We ran LAK on r²SCAN geometries on an O atom (bonded to 2 In, 1 Ga and 1 Zn; 3.62 Å from the defect) at interstitial H (charge +1; as a hydroxyl; nearest metals Zn at 2.5 Å, Zn at 2.6 Å, In at 2.6 Å, In at 2.6 Å and In at 2.8 Å) in amorphous multicomponent oxide with In, Ga and Zn cations in a mole ratio of 5:1:6 (remark: such values missed their lab check; a learned potential made the glass; the sign means little, as η is near 1) and found that its electric quadrupole coupling constant C_Q of the O-17 nucleus is -2.13 MHz.
When a C atom (bonded to 3 H and Si; C-Si 1.87 Å; one of 3 alike) of intact adsorbed SiMe4 on pristine Rh(111) (adsorbate coverage of 1.01 per nm²) is calculated with r²SCAN on r²SCAN+rVV10 geometries (remark: the hole is probably overscreened in this small cell; a charge-transfer final state, so the main line may lie higher), the Bader charge on core-ionised C, counting the hole's positive charge is -1.39 e and the ΔN_Bader of the adsorbate (core-hole state minus ground state, overestimates charge transfer) is 0.44.
We ran DFT-r2SCAN on wurtzite AlN co-doped with Ca (12.5% of cation sites) and Zr (12.5% of cation sites) (zero pressure, one Al36Ca6Zr6N48 SQS) (remark: the same calculation in r2SCAN+rVV10 missed its lab check) and found that its ε_xx^∞ (x ⊥ c) is 4.88 and its ε_zz^∞ (z ∥ c) is 5.08.
We ran r²SCAN-D4//ωB97X-D3(BJ) on gaseous MoOClBr⁻ (doublet, anion of: bromochlorooxomolybdenum) and found that its electronic spin-state splitting E_quartet − E_doublet is 0.09 eV.